1. MoSSe, isolated sheet: DFT-PBE conduction band minimum below the vacuum level 3.97 eV